First-principles data

According to hybrid DFT (HSE06), BiPSe4 (Cmcm) has a calculated VBM–CBM gap of 1.17 eV.
According to PW91, rhombohedral KNbO3 (R3m) has a calculated VBM–CBM gap of 2.40 eV.
At the rev-vdW-DF2 level, CrN$_{2}$Pb$_{2}$ (I4/mmm) shows a calculated VBM–CBM gap of 0.00 eV.
According to DFT (PBEsol), La$_{8}$Te (P$\bar{6}$2m) has a calculated VBM–CBM gap of 0.00 eV.